DFT results

tetragonal NiCo2Ta (space group I-4m2, no. 119); OFR2; D(E) averaged from about 0.2 eV below to about 0.2 eV above EF 0.586 states/eV per atom; mean Fermi velocity ⟨vF⟩ 3.108 10⁵ m/s; spin polarization near the Fermi level -35.12 %; largest atomic spin magnetic moment 1.051 Bohr magnetons
tetragonal Al2Cu4Y (space group I4/mmm, no. 139); LDA; D(E) averaged from about 0.2 eV below to about 0.2 eV above EF 0.386 states/eV per atom
tetragonal Ga2HfY2 (space group P4/mbm, no. 127); LDA (remark: doubtful); D(E) averaged from about 0.2 eV below to about 0.2 eV above EF 0.829 states/eV per atom
AgAuTa, (110)-cut slab, ~8 Å thick, outermost Ag replaced by Mg; PBEsol; D(E) averaged from about 0.2 eV below to about 0.2 eV above EF 0.481 states/eV per atom
hexagonal GaMg2 (10-10) (space group P-62m, no. 189), 6.7 Å thick film; r²SCAN+SOC (remark: doubtful); D(E) averaged from about 0.2 eV below to about 0.2 eV above EF 0.268 states/eV per atom
trigonal CuCo2Ti3 (space group P-3m1, no. 164); r2SCAN; D(E) averaged from about 0.2 eV below to about 0.2 eV above EF 0.598 states/eV per atom; spin polarization near the Fermi level 35.43 %; modulus of rigidity (Hill average) 69.32 GPa; E_VRH 180.2 GPa; stiffness matrix element C11 254.6 GPa; stiffness matrix element C12 106.7 GPa
tetragonal Al2Zn2Ca (1 0 0) (space group I4/mmm, no. 139), 4.1 Å thick film; PBEsol; D(E) averaged from about 0.2 eV below to about 0.2 eV above EF 0.780 states/eV per atom
La3B2N4, (100) film, about 7 Å thick; PBEsol; D(E) averaged from about 0.2 eV below to about 0.2 eV above EF 0.353 states/eV per atom
Hf3Au5 (space group P4/mmm), (110) surface, 12.4 Å film; r2SCAN; D(E) averaged from about 0.2 eV below to about 0.2 eV above EF 0.503 states/eV per atom
monoclinic CoZr2S4 (space group Cm, no. 8); r2SCAN; D(E) averaged from about 0.2 eV below to about 0.2 eV above EF 0.242 states/eV per atom; spin polarization near the Fermi level -88.85 %; largest atomic spin magnetic moment 1.293 Bohr magnetons
cubic RuCaBa2O6 (1 1 0) (space group Fm-3m, no. 225), 8.8 Å thick film; HSE06 (remark: not the ground state; doubtful: the run may have ended in a false, metastable or unconverged electronic or spin state); D(E) averaged from about 0.2 eV below to about 0.2 eV above EF 0.143 states/eV per atom
hexagonal CuLaMg (space group P-62m, no. 189); r2SCAN; D(E) averaged from about 0.2 eV below to about 0.2 eV above EF 0.834 states/eV per atom
orthorhombic Ni5Ti (0 1 0) (space group Cmmm, no. 65), 15.8 Å thick film; r2SCAN; D(E) averaged from about 0.2 eV below to about 0.2 eV above EF 1.048 states/eV per atom
hexagonal YMg6Ca2 (10-10) (space group P6/mmm, no. 191), 7.9 Å thick film; HSE06 (remark: doubtful); D(E) averaged from about 0.2 eV below to about 0.2 eV above EF 0.774 states/eV per atom
Cu8Sb, (110) film, about 11 Å thick, with Ag for the outermost Cu; PBEsol; D(E) averaged from about 0.2 eV below to about 0.2 eV above EF 0.338 states/eV per atom
orthorhombic GaNiPt4 (1 0 0) (space group Cmmm, no. 65), 7.8 Å thick film; r2SCAN; D(E) averaged from about 0.2 eV below to about 0.2 eV above EF 0.755 states/eV per atom; spin polarization near the Fermi level -37.55 %; largest atomic spin magnetic moment 0.968 Bohr magnetons
orthorhombic AlY3Se2 (0 0 1) (space group Immm, no. 71), 12.7 Å thick film; r²SCAN+rVV10; D(E) averaged from about 0.2 eV below to about 0.2 eV above EF 0.181 states/eV per atom
trigonal Sr7Ba2 (10-10) (space group P-3m1, no. 164), 11.6 Å thick film; r2SCAN; D(E) averaged from about 0.2 eV below to about 0.2 eV above EF 1.667 states/eV per atom
tetragonal RuCr2V3 (1 1 0) (space group P4/mmm, no. 123), 8.2 Å thick film; HISS; D(E) averaged from about 0.2 eV below to about 0.2 eV above EF 0.514 states/eV per atom
tetragonal CuRu2Sc3 (1 1 0) (space group P4/mmm, no. 123), 9.1 Å thick film; r²SCAN-L (remark: doubtful); D(E) averaged from about 0.2 eV below to about 0.2 eV above EF 0.697 states/eV per atom
GdP (gadolinium phosphide), (001)-cut slab, ~8 Å thick, outermost Gd replaced by Zr; PBEsol; D(E) averaged from about 0.2 eV below to about 0.2 eV above EF 0.424 states/eV per atom; spin polarization near the Fermi level -7.35 %; largest atomic spin magnetic moment 6.779 Bohr magnetons
tetragonal Ga2Co4Mn2C (1 0 1) (space group I4/mmm, no. 139), 16.8 Å thick film; PBEsol; D(E) averaged from about 0.2 eV below to about 0.2 eV above EF 0.737 states/eV per atom; spin polarization near the Fermi level -16.00 %; largest atomic spin magnetic moment 2.771 Bohr magnetons
tetragonal CoMoTa2 (1 1 0) (space group P4/mmm, no. 123), 8.9 Å thick film; SG4; D(E) averaged from about 0.2 eV below to about 0.2 eV above EF 0.832 states/eV per atom
Hf4C2SbAs (space group P-6m2), (11-20) surface, 6.7 Å film; PBEsol; D(E) averaged from about 0.2 eV below to about 0.2 eV above EF 0.469 states/eV per atom
orthorhombic CuAg2 (space group Fmmm, no. 69); BEEF-vdW; D(E) averaged from about 0.2 eV below to about 0.2 eV above EF 0.265 states/eV per atom
rhombohedral Al4Rh3 (0001) (space group R-3m, no. 166), 13.4 Å thick film; r²SCAN+D3(BJ)-ATM; D(E) averaged from about 0.2 eV below to about 0.2 eV above EF 0.448 states/eV per atom
Y3PdIn2Al3 (space group P-62m), (10-10) surface, 12.3 Å film; LDA; D(E) averaged from about 0.2 eV below to about 0.2 eV above EF 0.638 states/eV per atom
monoclinic Sc5MgSe6 (0 1 0) (space group C2/m, no. 12), 17.2 Å thick film; r2SCAN; D(E) averaged from about 0.2 eV below to about 0.2 eV above EF 0.544 states/eV per atom
rhombohedral AuRh2Y4 (space group R-3m, no. 166); r2SCAN; D(E) averaged from about 0.2 eV below to about 0.2 eV above EF 0.583 states/eV per atom
orthorhombic MoTaSi (0 1 0) (space group Ima2, no. 46), 6.0 Å thick film; HISS; D(E) averaged from about 0.2 eV below to about 0.2 eV above EF 0.444 states/eV per atom
orthorhombic Pd3Se (1 0 0) (space group Cmcm, no. 63), 7.7 Å thick film; r2SCAN; D(E) averaged from about 0.2 eV below to about 0.2 eV above EF 0.523 states/eV per atom
orthorhombic BiSc5 (1 0 0) (space group Cmmm, no. 65), 6.7 Å thick film; r2SCAN; D(E) averaged from about 0.2 eV below to about 0.2 eV above EF 1.661 states/eV per atom